Computed values

formula	symmetry	functional	near-Fermi-level density of states (DOS, window half-width ≈ 0.2 eV) [states/eV per atom]
Ta3Pd	Pm-3n	WC	1.030